Simulation summary

crystal  symmetry  system  functional  remark  on-site force constant along the stiffest axis (all other atoms fixed) [eV/Å²]  on-site IFC (intermediate axis, other atoms fixed) [eV/Å²]  smallest eigenvalue of the on-site force-constant matrix with all other atoms held fixed [eV/Å²]
hexagonal La2O3  P-3m1  Hf on La's site next to interstitial O, charge -1, C3 but nearly C3v symmetry, atom: the defect's O, with 1 Hf, 7 O and 3 La as neighbours  DFT-r2SCAN  the structure may be metastable in r2SCAN  26.4  5.07  5.06
ferroelectric orthorhombic hafnium oxide  -  C–C complex (C_O–C_O), charge -1, at a 4-fold site of O, C1 symmetry, atom: one of the defect's two C, with 1 C and 4 Hf as neighbours  DFT-r2SCAN  -  29.9  26.3  8.35